DFT-r2SCAN gives cubic Ca6HfO8 (space group Fm-3m) a density of 4.174 g/cc, a nearest-neighbor distance averaged over all atoms of 2.250 Å, a cell parameter a of 9.547 Å and an average distance between Ca and its 6 nearest neighbours of 2.399 Å.
GW (G0W0 from r2SCAN) predicts that a (001)-oriented surface of tetragonal SiSn (space group P4_322) (4.5 Å film, hydrogen-capped) has a calculated VBM–CBM gap of 4.0 eV.
DFT-PBEsol predicts that tetragonal SrS3 (space group P-42_1m) has a Debye characteristic temperature from elastic data of 346.0 K.
DFT-PBEsol gives hexagonal RuAl6Si2 (space group P-62m) an E_f of -0.2 eV/atom.